DFT results

Q: What does r2SCAN+rVV10 give for the reaction H* + H* → H2(g) (recombinative desorption) at two top atoms that face each other across a trough (Al-H and N-H) on otherwise adsorbate-free AlN(10-10) surface (1.23 nm² surface cell)?
A: The Bader charge of reacting Al (TS) is 2.46 e and the Bader charge of reacting N (TS) is -2.34 e.